When the band of the Si-O stretch of O bonded to Hf and Si (mixed with the Hf-O stretch of O bonded to Hf and Si; one mode per cell) at the reacting site after the step Hf-O-H* + ZrCl4 → Hf-O-ZrCl3* + HCl (earlier: HfCl4 binds at O-H and loses Cl as HCl, then H2O replaces the grafted group's Cl with OH, releasing HCl (three times)) on α-cristobalite SiO₂(101) with a single-silanol density of 4.9 nm⁻² (1.6 nm² cell) is calculated with DFT (PBEsol) (remark: not checked against measurements; the product may have lower forms), the infrared intensity (per cell, field normal to the surface) is 180 km/mol.
When the band of the antisymmetric Si-C stretch of CH3 bonded to Si (mixed with the rock of CH3 bonded to Si; one mode per cell) at the reacting site after the step Si-H* + SiMe3(NMe2) → Si-SiMe3* + HNMe2 on Si(110) with a full monolayer of H in on-top sites (1.3 nm² cell) is calculated with DFT (PBEsol) (remark: not checked against measurements; the product may have lower forms), the infrared intensity (per cell, field normal to the surface) is 0.0 km/mol.